Computed values

Calculations on a-(SiO2)0.78(P2O5)0.122(B2O3)0.055(Al2O3)0.043 with r2SCAN+rVV10 (remark: a learned potential made the glass) yield a specific heat capacity in the harmonic approximation at 500 K of 0.982 kJ/(kg K) and a specific heat capacity in the harmonic approximation at 600 K of 1.05 kJ/(kg K).
With r2SCAN+rVV10, we obtain for a-Si93N7 (at.%, 2.264 g/cm3) (remark: a learned potential made the glass) a specific heat capacity in the harmonic approximation at 500 K of 0.839 kJ/(kg K) and a specific heat capacity in the harmonic approximation at 600 K of 0.862 kJ/(kg K).
Calculations on a-Ge26As15Se59 (at.%) with r2SCAN+rVV10 (remark: a learned potential made the glass) yield a specific heat capacity in the harmonic approximation at 100 K of 0.218 kJ/(kg K), a specific heat capacity in the harmonic approximation at 150 K of 0.264 kJ/(kg K), a specific heat capacity in the harmonic approximation at 200 K of 0.287 kJ/(kg K), a specific heat capacity in the harmonic approximation at 250 K of 0.299 kJ/(kg K), a specific heat capacity in the harmonic approximation at room temperature of 0.307 kJ/(kg K) and a specific heat capacity in the harmonic approximation at 400 K of 0.314 kJ/(kg K).
With DFT-r2SCAN, we obtain for amorphous Co81Ta19 (remark: a learned potential made the glass) a specific heat capacity in the harmonic approximation at 100 K of 0.180 kJ/(kg K), a specific heat capacity in the harmonic approximation at 150 K of 0.234 kJ/(kg K), a specific heat capacity in the harmonic approximation at 200 K of 0.260 kJ/(kg K), a specific heat capacity in the harmonic approximation at 250 K of 0.275 kJ/(kg K), a specific heat capacity in the harmonic approximation at room temperature of 0.283 kJ/(kg K) and a specific heat capacity in the harmonic approximation at 400 K of 0.292 kJ/(kg K).
With r2SCAN+rVV10, we obtain for a-Hf0.39Zr0.36La0.25O1.711N0.109 (remark: a learned potential made the glass) a specific heat capacity in the harmonic approximation at 100 K of 0.145 kJ/(kg K), a specific heat capacity in the harmonic approximation at 150 K of 0.214 kJ/(kg K), a specific heat capacity in the harmonic approximation at 200 K of 0.266 kJ/(kg K), a specific heat capacity in the harmonic approximation at 250 K of 0.304 kJ/(kg K), a specific heat capacity in the harmonic approximation at room temperature of 0.331 kJ/(kg K) and a specific heat capacity in the harmonic approximation at 400 K of 0.365 kJ/(kg K).
With r2SCAN+rVV10, we obtain for amorphous Zr58Hf15Sc14Ta13 oxide (remark: a learned potential made the glass) a specific heat capacity in the harmonic approximation at 500 K of 0.471 kJ/(kg K) and a specific heat capacity in the harmonic approximation at 600 K of 0.487 kJ/(kg K).
With r2SCAN+rVV10, we obtain for a-(La2O3)0.575(HfO2)0.425 (remark: a learned potential made the glass) a specific heat capacity in the harmonic approximation at 100 K of 0.156 kJ/(kg K), a specific heat capacity in the harmonic approximation at 150 K of 0.219 kJ/(kg K), a specific heat capacity in the harmonic approximation at 200 K of 0.262 kJ/(kg K), a specific heat capacity in the harmonic approximation at 250 K of 0.292 kJ/(kg K), a specific heat capacity in the harmonic approximation at room temperature of 0.311 kJ/(kg K) and a specific heat capacity in the harmonic approximation at 400 K of 0.335 kJ/(kg K).
Calculations on a-Si0.53B0.25Sr0.22O0.793N0.574 with r2SCAN+rVV10 (remark: a learned potential made the glass) yield a specific heat capacity in the harmonic approximation at 500 K of 0.806 kJ/(kg K) and a specific heat capacity in the harmonic approximation at 600 K of 0.858 kJ/(kg K).
Calculations on amorphous Ta62Al27Ba11 oxide with r2SCAN+rVV10 (remark: a learned potential made the glass) yield a specific heat capacity in the harmonic approximation at 100 K of 0.142 kJ/(kg K), a specific heat capacity in the harmonic approximation at 150 K of 0.208 kJ/(kg K), a specific heat capacity in the harmonic approximation at 200 K of 0.259 kJ/(kg K), a specific heat capacity in the harmonic approximation at 250 K of 0.300 kJ/(kg K), a specific heat capacity in the harmonic approximation at room temperature of 0.331 kJ/(kg K) and a specific heat capacity in the harmonic approximation at 400 K of 0.373 kJ/(kg K).
With r2SCAN+rVV10, we obtain for a-Si86C14 (at.%, 2.503 g/cm3) (remark: a learned potential made the glass) a specific heat capacity in the harmonic approximation at 500 K of 0.863 kJ/(kg K) and a specific heat capacity in the harmonic approximation at 600 K of 0.892 kJ/(kg K).
With DFT-r2SCAN, we obtain for Ta49Ti34B17 amorphous alloy (at.%) (remark: a learned potential made the glass) a specific heat capacity in the harmonic approximation at 100 K of 0.132 kJ/(kg K), a specific heat capacity in the harmonic approximation at 150 K of 0.167 kJ/(kg K), a specific heat capacity in the harmonic approximation at 200 K of 0.187 kJ/(kg K), a specific heat capacity in the harmonic approximation at 250 K of 0.200 kJ/(kg K), a specific heat capacity in the harmonic approximation at room temperature of 0.208 kJ/(kg K) and a specific heat capacity in the harmonic approximation at 400 K of 0.218 kJ/(kg K).
Calculations on a-(Nb2O5)0.364(HfO2)0.394(Y2O3)0.152(ZrO2)0.091 with r2SCAN+rVV10 (remark: a learned potential made the glass) yield a specific heat capacity in the harmonic approximation at 500 K of 0.469 kJ/(kg K) and a specific heat capacity in the harmonic approximation at 600 K of 0.485 kJ/(kg K).
With r2SCAN+rVV10, we obtain for a-Ge30Si28Se42 (at.%) (remark: a learned potential made the glass) a specific heat capacity in the harmonic approximation at 500 K of 0.382 kJ/(kg K) and a specific heat capacity in the harmonic approximation at 600 K of 0.386 kJ/(kg K).
Calculations on amorphous Ga9Se91 with r2SCAN+rVV10 (remark: a learned potential made the glass) yield a specific heat capacity in the harmonic approximation at 100 K of 0.230 kJ/(kg K), a specific heat capacity in the harmonic approximation at 150 K of 0.269 kJ/(kg K), a specific heat capacity in the harmonic approximation at 200 K of 0.288 kJ/(kg K), a specific heat capacity in the harmonic approximation at 250 K of 0.299 kJ/(kg K), a specific heat capacity in the harmonic approximation at room temperature of 0.304 kJ/(kg K) and a specific heat capacity in the harmonic approximation at 400 K of 0.311 kJ/(kg K).
Calculations on Ta77Si23 amorphous alloy (at.%) with DFT-r2SCAN (remark: a learned potential made the glass) yield a specific heat capacity in the harmonic approximation at 100 K of 0.109 kJ/(kg K), a specific heat capacity in the harmonic approximation at 150 K of 0.133 kJ/(kg K), a specific heat capacity in the harmonic approximation at 200 K of 0.146 kJ/(kg K), a specific heat capacity in the harmonic approximation at 250 K of 0.154 kJ/(kg K), a specific heat capacity in the harmonic approximation at room temperature of 0.159 kJ/(kg K) and a specific heat capacity in the harmonic approximation at 400 K of 0.164 kJ/(kg K).
Calculations on a-(SnO2)0.718(Ga2O3)0.147(In2O3)0.135 with r2SCAN+rVV10 (remark: a learned potential made the glass) yield a specific heat capacity in the harmonic approximation at 100 K of 0.163 kJ/(kg K), a specific heat capacity in the harmonic approximation at 150 K of 0.244 kJ/(kg K), a specific heat capacity in the harmonic approximation at 200 K of 0.306 kJ/(kg K), a specific heat capacity in the harmonic approximation at 250 K of 0.353 kJ/(kg K), a specific heat capacity in the harmonic approximation at room temperature of 0.388 kJ/(kg K) and a specific heat capacity in the harmonic approximation at 400 K of 0.433 kJ/(kg K).
With r2SCAN+rVV10, we obtain for a-Si9Se91 (at.%) (remark: a learned potential made the glass) a specific heat capacity in the harmonic approximation at 500 K of 0.327 kJ/(kg K) and a specific heat capacity in the harmonic approximation at 600 K of 0.330 kJ/(kg K).
Calculations on a-Zr0.6La0.4O1.096N0.47 with r2SCAN+rVV10 (remark: a learned potential made the glass) yield a specific heat capacity in the harmonic approximation at 500 K of 0.434 kJ/(kg K) and a specific heat capacity in the harmonic approximation at 600 K of 0.446 kJ/(kg K).
Calculations on Fe67B17P16 amorphous alloy (at.%) with DFT-r2SCAN (remark: a learned potential made the glass) yield a specific heat capacity in the harmonic approximation at 500 K of 0.530 kJ/(kg K) and a specific heat capacity in the harmonic approximation at 600 K of 0.539 kJ/(kg K).
With r2SCAN+rVV10, we obtain for amorphous Ta60Al24Ge16 oxide (remark: a learned potential made the glass) a specific heat capacity in the harmonic approximation at 500 K of 0.424 kJ/(kg K) and a specific heat capacity in the harmonic approximation at 600 K of 0.441 kJ/(kg K).
With r2SCAN+rVV10, we obtain for a-(TiO2)0.942(Ta2O5)0.058 (remark: a learned potential made the glass) a specific heat capacity in the harmonic approximation at 100 K of 0.209 kJ/(kg K), a specific heat capacity in the harmonic approximation at 150 K of 0.339 kJ/(kg K), a specific heat capacity in the harmonic approximation at 200 K of 0.443 kJ/(kg K), a specific heat capacity in the harmonic approximation at 250 K of 0.522 kJ/(kg K), a specific heat capacity in the harmonic approximation at room temperature of 0.580 kJ/(kg K) and a specific heat capacity in the harmonic approximation at 400 K of 0.656 kJ/(kg K).
Calculations on amorphous Sb43Ge11Se25Te21 with r2SCAN+rVV10 (remark: a learned potential made the glass) yield a specific heat capacity in the harmonic approximation at 500 K of 0.231 kJ/(kg K) and a specific heat capacity in the harmonic approximation at 600 K of 0.232 kJ/(kg K).
Calculations on Ni51Ta49 amorphous alloy (at.%) with DFT-r2SCAN (remark: a learned potential made the glass) yield a specific heat capacity in the harmonic approximation at 500 K of 0.206 kJ/(kg K) and a specific heat capacity in the harmonic approximation at 600 K of 0.207 kJ/(kg K).
With r2SCAN+rVV10, we obtain for amorphous Sn75Al17In8 oxide (remark: a learned potential made the glass) a specific heat capacity in the harmonic approximation at 100 K of 0.158 kJ/(kg K), a specific heat capacity in the harmonic approximation at 150 K of 0.241 kJ/(kg K), a specific heat capacity in the harmonic approximation at 200 K of 0.309 kJ/(kg K), a specific heat capacity in the harmonic approximation at 250 K of 0.360 kJ/(kg K), a specific heat capacity in the harmonic approximation at room temperature of 0.398 kJ/(kg K) and a specific heat capacity in the harmonic approximation at 400 K of 0.448 kJ/(kg K).